ωB97M-V//ωB97X-D3(BJ) predicts that the gas-phase dissociation RhCp(CO)(PH3)⁺ → Rh(CO)(PH3)⁺ + Cp (remark: not checked against measurements; a ground state's spin is unsure) has an energy of dissociation at 0 K of 3.82 eV.
ωB97M-V//ωB97X-D3(BJ) gives the gas-phase dissociation Ge(O)Me2⁻ → Ge(O)Me⁻ + CH3 (remark: not checked against measurements) an energy of dissociation at 0 K of 1.43 eV.
ωB97M-V//ωB97X-D3(BJ) predicts that the gas-phase dissociation SnMe2(NMe2)⁺ → SnMe2 + NMe2⁺ (remark: not checked against measurements; a ground state's spin is unsure; the ion is taken intact, though it has a lower isomer) has an energy of dissociation at 0 K of 4.35 eV.
ωB97M-V//ωB97X-D3(BJ) gives the breakup of free MgCl(SH)⁺ into the SH⁺ fragment ion and its neutral partner MgCl (remark: not checked against measurements) an energy of dissociation at 0 K of 4.36 eV.